## amorphous Al2O3 with 7.2×10¹⁴ OH/cm², reaction O-H* + Mo(PhEt)2 → O-Mo(PhEt)(PhEt·H)* (Mo(PhEt)2 = bis(ethylbenzene)molybdenum) at a full inhibitor layer of butylphosphonic acid (bound by BuPO3H2 + OH* → PC4H10O3* + H2O; 5.4 per nm²), slab cell with a surface area of 1.11 nm²
r²SCAN+rVV10 results
remark: not checked against measurements; a surface atom is drawn up, over an unknown barrier; crowded by its periodic images; from a constrained structure, not a true saddle; one patch of a glass that a learned potential made; the reference layer relaxed to a lower form; the slab has a lower form
activation barrier (from the adsorbed state): 16.14 eV

## bare Mo(110) slab, reaction Ru(chd)(CO)3 → Ru(CO)3* + chd* (Ru(chd)(CO)3 = tricarbonyl(1,3-cyclohexadiene)ruthenium), slab cell with a surface area of 1.12 nm²
rev-vdW-DF2//r²SCAN+rVV10 results
remark: r2SCAN+rVV10 missed its lab check on barriers; from a constrained structure, not a true saddle
activation barrier (from the adsorbed state): 0.93 eV
transition-state energy (relative to the separated reactants): -4.16 eV

## F/Si(100)-(2×1) with F-Si-Si-F dimers, etch step Cl2(g) → Cl (on a further Si) + Cl (on a further Si), with the surface's Si-Si parted (the first reaction of Cl2 near the Si-Si back bond of (*Si)SiF3; once the site has reacted with 2 F2), 1.18 nm² slab model
HSE06-D3(BJ)//r²SCAN+rVV10 with a ωB97M-V cluster correction results
remark: r2SCAN+rVV10 missed its lab check on barriers; a lower path may exist; another bond may react more easily
activation barrier (from the adsorbed state): 0.81 eV
transition-state energy (relative to the separated reactants): 0.60 eV
reverse barrier: 4.38 eV
overall barrier (largest rise from any state to a later one): 0.81 eV

## Si0.5Ge0.5(100)-(2×1) with the dangling bond of each dimer atom saturated by one H, reaction SiH4 → SiH3* + H* (opening one of the surface's Si-Ge bonds), slab cell with a surface area of 1.22 nm²
ωB97M-V//r²SCAN+rVV10 results
remark: r2SCAN+rVV10 missed its lab check on barriers; one random arrangement of the alloy
activation barrier (from the adsorbed state): 2.22 eV
transition-state energy (relative to the separated reactants): 1.94 eV

## amorphous Si3N4 with 4.3 NH2 and 4.3 NH per nm², reaction CH3O3S* + H2 → MeSO3H + H* at a full inhibitor layer of methanesulfonic acid (bound by MeSO3H + NH2* → CH3SO3* + NH3; 3.4 per nm²), 1.16 nm² cell
HSE06-D3(BJ)//r²SCAN+rVV10 results
remark: r2SCAN+rVV10 missed its lab check on layers' densities and losses; its edge-sharing tetrahedra may be unusually reactive; one patch of a glass that a learned potential made; the slab has a lower form
activation barrier (from the adsorbed state): 2.09 eV
transition-state energy (relative to the separated reactants): 2.01 eV
reaction energy (from the separated reactants to the adsorbed products): 0.87 eV
reaction energy (from the separated reactants to the separated products): 1.61 eV
desorption energy of the gaseous product: 0.75 eV

## amorphous SiO2 surface bearing 1.4 free OH groups per square nanometer, etch step (*O)3Si(OH) + HF(g) + H2O(g) → (*O)2SiF(OH) + *OH + H2O(g) (HF breaking the Si-O back bond, with H2O as the proton's relay), reaction site: Si, initial bonds to O: 1.62, 1.63, 1.65 and 1.66 Å, bond broken: 1.66 Å, cell area: 1.45 nm²
HSE06-D3(BJ)//r²SCAN+rVV10 results
remark: r2SCAN+rVV10 missed its lab check on barriers; a lower adsorbed state, with the proton already passed, may exist; one patch of a glass that a learned potential made; one site of one small amorphous model; the surface is metastable, as it has a lower form
activation barrier (from the adsorbed state): 0.64 eV

## fluorinated monoclinic HfO2(001), with 7.6 bridging F per nm², etch step *HfF2 + *O + HF(g) + H2O(g) → *HfF2-F + *O-H + H2O(g) (HF splitting its H-F bond over HfF2 and O, with H2O as the proton's relay), A = 1.06 nm² per surface cell
r²SCAN+rVV10 results
remark: not checked against measurements; no saddle was found; the barrier from the intact adsorbed state is unknown; the surface is metastable, as it has a lower form
activation barrier (from the start of the path): 0.00 eV
overall barrier (largest rise from any state to a later one, desorption included): 0.67 eV

## Si2N2O with an amorphous structure, reaction Si-N + H2O → Si-OH + H-N of one molecule with one Si-N bond, typical-bond average, N = 3
r²SCAN+rVV10 results
remark: barely checked against measurements; a learned potential made the glass; probably about 0.2 eV too low, to judge by coupled cluster on molecules; at some sites the attacked bond doesn't fully break; at some sites it includes the molecule's move from another atom, where it may react more easily
activation barrier (from the molecule's lowest state beside the bond): 2.37 eV

## clean TiN(100) surface, reaction ZnEt2 → ZnEt* + Et* (ZnEt2 = diethylzinc), slab cell with a surface area of 1.16 nm²
r²SCAN+rVV10 results
remark: this method missed its lab check on barriers
activation barrier (from the adsorbed state): 1.35 eV
transition-state energy (relative to the separated reactants): 0.07 eV

## pristine In0.5Ga0.5As(110), etch step HF(g) → F (on 1 In) + H (on 1 As) (HF splitting its H-F bond, starting over In and As), 1.46 nm² slab model
r²SCAN+rVV10 results
remark: not checked against measurements; the alloy is an ordered stand-in
activation barrier (from the adsorbed state): 0.36 eV
transition-state energy (relative to the separated reactants): -0.28 eV
reverse barrier: 0.26 eV

## a-SiC:H with 42 at.% H (modeled as Si40C44H60), reaction Si-Si + NH3 → Si-NH2 + H-Si of one molecule with one Si-Si bond, at the bond with the lowest TS energy found
rev-vdW-DF2 on r²SCAN+rVV10 geometries results
remark: barely checked against measurements; the glass is a bond-switching model; probably about 0.2 eV too low, to judge by coupled cluster on molecules
activation barrier (from the molecule's lowest state beside the bond): 1.26 eV

## bare Ru(0001) slab, reaction [C2H3O2]* + TiCl4 → Cl* + [C2H3O2]TiCl3* at a full inhibitor layer of acetic acid (bound by AcOH → C2H3O2* + ½ H2; 7.6 per nm²), slab cell with a surface area of 1.57 nm²
rev-vdW-DF2//r²SCAN+rVV10 results
remark: not checked against measurements; the adsorbed precursor is ionized, so this holds only at about one per cell
activation barrier (from the adsorbed state): 2.06 eV